Simulation summary

isolated TiO<sub>2</sub>(101) slab of 4 cation layers cleaved from bulk anatase (I41/amd), 2×1 cell, with 2 × (O replaced by 2 F) on each face per 39 Å² cell | LDA on r2SCAN+rVV10 geometries (remark: not checked against measurements; these methods wrongly put other TiO2 phases below rutile) | energy relative to the bulk rutile (P42/mnm) phase and free HF and H2O at 0 K: -188.2 meV per cation | parent-crystal energy referenced to the bulk P42/mnm rutile phase: -35.8 meV per cation